Computed values

* AgNCO (P21/m), two-dimensional (2D) nanosheet, 3 ML: DFT (LDA) electron affinity 4.64 eV
* Pb5S4Te (Immm), (010) surface, 12.1 Å film: r²SCAN+rVV10+SOC (remark: doubtful: it includes the strain energy of another functional's geometry) E_surf 0.22 J m-2
* Ca3Sr7 (P-1), (100) facet, film 11.1 angstroms in thickness: DFT (PBEsol) calculated energy gap 0.00 eV
* B1 silver(I) chloride: MACE-MPA-0 (machine-learned potential) ΔH_f -0.53 eV/atom [measured: formation enthalpy = -127.1 kJ/mol (298 K)]
* Co5Hf (F-43m): MGGAC electronic density of states near the Fermi level (within about 0.4 eV) 0.886 states/eV per atom, degree of spin polarisation around E_F -56.01 %, highest spin magnetic moment among all atomic sites 1.888 μB
* BiIn2O5 (C2/c): MACE-MPA-0 (machine-learned potential) polycrystalline shear modulus in the Voigt-Reuss-Hill approximation 41.59 GPa, VRH Young's modulus 112.0 GPa, polycrystalline Poisson's ratio ν (Hill average) 0.346, v_L (polycrystal) 4.906 km/s, polycrystalline transverse sound velocity 2.379 km/s, elastic-constant Debye temperature T_D 325.3 K
* Al2Hf6N (Fm-3m): r²SCAN+SOC electronic density of states near the Fermi level (within about 0.2 eV) 0.846 states/eV per atom
* Hf4NbVGe4 (P4/m): PET-OMat-S (machine-learned potential) volume 17.8 Å³/atom
* Hf5NbB4 (P4/m): DFT (PBEsol) electronic density of states near the Fermi level (within about 0.4 eV) 0.741 states/eV per atom, enthalpy of mixing ΔH_mix from the P4/mbm end members Nb3B2 and Hf3B2 -7.600 meV atom⁻¹
* Cu4Si (I4/m), (110) facet, film 11.9 angstroms in thickness: rev-vdW-DF2 electronic density of states near the Fermi level (within about 0.2 eV) 0.314 states/eV per atom
* CdTlSbBr6 (P312), (11-20) facet, film 7.1 angstroms in thickness: hybrid DFT (HSE06) calculated energy gap 4.10 eV
* Y3LaO6 (R3), neutral yttrium vacancy defect (site 1 of 3), 30 atoms per supercell: r²SCAN+D3(BJ)-ATM M_tot per cell 3 μB, highest spin magnetic moment among all atomic sites 0.635 μB